First-principles data

## Bi4Nb10WTcO36 [P-1]
r²SCAN results
magnetic moment: 0.0 μB/atom

## Ti32Ga4Ge8As4O [Amm2, no. 38], spin-paired calculation
r²SCAN results
formation energy: -0.7 eV/atom

## (111)-oriented AcCoSi3 surface [I4mm, no. 107], spin-paired calculation
r²SCAN results
surface energy: 1.2 J/m2

## Co2Ge3 [C2/c, no. 15]
r²SCAN results
bulk modulus: 131 GPa

## Cu4(SeO3)(SeO4)3 [Pm]
r²SCAN+U+rVV10 results
formation energy: -0.8 eV/atom

## Ba2AlTaO6 (barium aluminum tantalate) [Fm-3m, no. 225]
r²SCAN+rVV10 results
bulk modulus: 183 GPa

## HgSn6As2 [Fd-3m, no. 227]
the study of doping limits (r²SCAN, against HSE06's band edges) results
p-type doping limit above the valence-band top: 0.70 eV
n-type doping limit below the conduction-band bottom: -0.28 eV

## AgHgTeI [Pmma, no. 51]
HSE06+D3 results
volume: 32 Å³/atom